Simulation summary

A surface Ta atom (bonded to 10 Ta, and to Cl of the adsorbate; 0.1 Å above the adsorbate-free surface's top heavy atom; one of 6 alike) beside the adsorbed product of the step TiCl3* → TiCl2* + Cl* (earlier: TiCl4 dissociates at its bond to Cl) on clean Ta(110) (coverage 0.81 per nm²) was studied in RPBE ΔSCF on r²SCAN+rVV10 geometries (remark: its lab check passed, but had no case like this; may be in another magnetic state; the product may have lower forms), where its Ta 4f7/2 core-level binding energy relative to EF (calibrated against one experimental peak) equals 22.06 eV and its Ta 4f7/2 chemical shift referenced to the substrate's own Ta 4f7/2 line equals 0.49 eV.